Simulation summary

α-Al₂O₃, Al self-interstitial (Alᵢ), charge 0, spin 1/2, about C3 symmetry, nucleus: Al with 3 O at 1.81 Å, part of the defect and with the most spin
functional: HSE
remark: the state is in doubt; the isotropic part lacks core polarization
²⁷Al principal hyperfine constant Aii (smallest in magnitude): 678 MHz
principal ²⁷Al hyperfine coupling of second-largest magnitude: 678 MHz
largest-magnitude principal component of A(²⁷Al): 787 MHz

wurtzite AlN (P63mc), vacancy of Al next to a vacancy of N, charge +1, spin 1/2, about C1 symmetry, nucleus: Al with 4 N at 1.87 to 1.89 Å, 1.88 Å from the atom with the most spin
functional: HSE
remark: the isotropic part lacks core polarization
²⁷Al principal hyperfine constant Aii (smallest in magnitude): -22.1 MHz
principal ²⁷Al hyperfine coupling of second-largest magnitude: -27.0 MHz
largest-magnitude principal component of A(²⁷Al): -27.6 MHz